First-principles data

formula  symmetry  system  method  remark  result
4H-SiC  P63mc  Ga on Si's site next to Si on C's site, 4H polytype, charge 0, spin 1/2, on the hexagonal site of Si and the quasi-cubic site of C, about Cs symmetry, nucleus: C with 4 Si at 1.86 to 1.89 Å, 6.19 Å from the atom with the most spin, mean of 2 alike  r²SCAN on HSE06 geometries  in a test radical the isotropic part was over 25% off the all-electron value  isotropic ¹³C hyperfine coupling constant 9.19 MHz; dipolar ¹³C hyperfine coupling constant T (A∥ = a_iso + 2T) 3.49 MHz
diamond (C)  -  pair made of interstitial carbon and a substitutional germanium impurity, charge +1, spin 1/2, about C1 symmetry, nucleus: C with 3 C at 1.30 to 1.44 Å, part of the defect and with the most spin  DD-PBE0 on HSE06 geometries  -  isotropic ¹³C hyperfine coupling constant 92.9 MHz; dipolar ¹³C hyperfine coupling constant T (A∥ = a_iso + 2T) 57.5 MHz; local spin population from Voronoi analysis 0.476 electrons